With PW91, we obtain for Sc4Ir7Si6 (Im-3m) a near-Fermi-level density of states (DOS, window half-width ≈ 0.4 eV) of 0.421 states/eV per atom.